| Compound | Symmetry | Method | Result |
|---|---|---|---|
| Mn₃Gd₄O₁₂ | P1̄ | DFT (r2SCAN) | computed band gap 0.59 eV |
| HfNa₈O₆ | R3̄ | DFT (r2SCAN) | bulk modulus 77 GPa |